With PBEsol, we obtain for Nb2CrFe3 [P63/mmc] (+2.4% uniaxial strain along [0001], other dimensions held) a calculated band gap Eg of 0.00 eV.